Simulation summary

We ran MACE-MPA-0 (machine-learned potential) on tetragonal scheelite BiVO4 in I41/a (+2% uniaxial strain along [001]) and found that its ΔE vs. the undeformed cell is 1.850 meV per atom and its uniaxial stress (tension positive) is 2.161 GPa. When SnCa2F8 in C2/m, No. 12 ([010], [001] shear strain component = +0.75%) is calculated with DFT (PBEsol), the ΔE vs. the undeformed cell is 0.037 meV per atom and the τ is 0.115 GPa. We ran DFT (r2SCAN) on chalcopyrite MgSiN2 in I-42d (+4.5% uniaxial strain along [110], other dimensions held) and found that its ΔE vs. the undeformed cell is 20.72 meV per atom and its uniaxial stress (tension positive) is 13.88 GPa. We ran DFT (LDA) on Al5InAsSb5 in P3m1, No. 156 (+3% (11-20) biaxial strain) and found that its ΔE vs. the undeformed cell is 17.99 meV per atom and its mean in-plane stress σ∥ (positive = tensile) is 3.303 GPa. When lithium oxide (Li2O) in Fm-3m, No. 225 (ε = +1% along [001], all other strain components zero) is calculated with DFT (r2SCAN), the ΔE vs. the undeformed cell is 0.163 meV per atom and the uniaxial stress (tension positive) is 1.907 GPa. When Cs2RbRhCl6 in Fm-3m (+4.5% shear strain between [110] and [001]) is calculated with WC, the ΔE vs. the undeformed cell is 0.365 meV per atom and the τ is 0.090 GPa. We ran DFT (LDA) on ZnCu2GeS3Te in Cm, No. 8 ([001], [010] shear strain component = +1.5%) and found that its ΔE vs. the undeformed cell is 0.531 meV per atom and its τ is 0.579 GPa. We ran PET-MAD-S 1.6 (machine-learned potential) on Ti2CSi in P63/mmc, No. 194 (+0.5% (0001) biaxial strain) and found that its ΔE vs. the undeformed cell is 0.487 meV per atom and its mean in-plane stress σ∥ (positive = tensile) is 1.216 GPa.